Computed values

Within rSCAN, RhSn (P213) (+1% uniaxial strain along [110]) (remark: doubtful) is found to have a density of states N(E) averaged over approximately EF ± 0.2 eV of 0.232 states/eV per atom.
Within r²SCAN, MnFe2Pt4Ni5 (Pmm2) (+2% biaxial strain in the (100) plane) is found to have a density of states N(E) averaged over approximately EF ± 0.4 eV of 0.528 states/eV per atom, a spin polarization ratio near the Fermi energy of -39.57 % and a largest local magnetic moment (spin contribution) of 3.726 μ_B.
Within vdW-DF-cx, NbNi3 (Pmmn) (+2.4% biaxial strain in the (010) plane) is found to have a density of states N(E) averaged over approximately EF ± 0.2 eV of 0.664 states/eV per atom, an E_strained − E_unstrained of 17.25 meV atom⁻¹ and an average in-plane stress (tensile positive) of 9.247 GPa.
Within GGA-PBE, HfTi2GeO8 (Imm2) (on the lattice of HfSn2GeO8) is found to have a conduction-band effective mass of 0.82 m₀.
tetragonal tantalum diarsenide (I4/mmm, no. 139) was studied in GGA-PBEsol, where its density of states N(E) averaged over approximately EF ± 0.2 eV equals 0.439 states/eV per atom, its Fermi-surface average of vF equals 9.030 10⁵ m/s, its G_VRH equals 92.00 GPa, its Hill-averaged Young's modulus equals 231.6 GPa, its elastic stiffness constant C11 equals 268.1 GPa and its elastic stiffness constant C12 equals 123.7 GPa.
Sn2Ge5Si (P3m1) was studied in GGA-PBE, where its ΔEf equals 0.1 eV atom⁻¹.
Within GGA-PBE, rhombohedral TiCrO3 (R32, no. 155) (biaxially strained by +3% in the (0001) plane) is found to have a net magnetic moment μ of 0.4 μB/atom.
Within HSE, trigonal Ga5AlN6 (P3m1, no. 156) is found to have a calculated minimum direct band gap of 3.496 eV.
Within PET-OMat-S (machine-learned potential), RuAs (Pnma) (-1% uniaxial strain along [001]) is found to have an average volume per atom of 16 Å^3/atom.
Within GFN1-xTB (tight binding), orthorhombic ordered Ge0.0625Si0.9375 (Amm2, no. 38) (biaxially strained by -0.8% in the (010) plane) is found to have a calculated minimum direct band gap of 0.438 eV.
orthorhombic Sr2ZrSnO6 (Amm2, no. 38) was studied in vdW-DF, where its calculated minimum direct band gap equals 2.675 eV.
tetragonal CaNi2Ge2 (I4/mmm, no. 139) was studied in r²SCAN, where its density of states N(E) averaged over approximately EF ± 0.2 eV equals 0.582 states/eV per atom.
Within PBE+U, Mn6O7F5 (Cm) is found to have a ΔEf of -2.3 eV atom⁻¹.
Within GGA-PBE, rhombohedral Al2CTe (R3m, no. 160) (remark: doubtful: the gap is so narrow that the bands may be inverted) is found to have a conduction-band effective mass of 0.29 m₀.
rhombohedral ordered GaP0.4As0.4Sb0.2 (R3m, no. 160) was studied in PET-OMAD-S (machine-learned potential), where its lowest q = 0 optical phonon frequency ν_opt (minus sign if imaginary) equals 39.15 cm⁻¹.
Within PET-OMat-S (machine-learned potential), cubic Ir3RhAl4 (Im-3m, no. 229) (remark: without LO-TO splitting) is found to have a highest phonon wavenumber at q = 0 (without LO–TO splitting) of 336 cm⁻¹.